r2SCAN predicts that migration of the Os interstitial in dipalladium silicide (P-62m) has a Q$_{B}$(Os, TS) from Bader charge analysis of -0.96 e, a transition-state osmium magnetic moment of 0 μ_B, a V$_{rel}$ (saddle point) of 27.8 Å³, a closest Os-Si contact in the saddle-point configuration of 2.32 Å and a closest Os-Pd contact in the saddle-point configuration of 2.62 Å.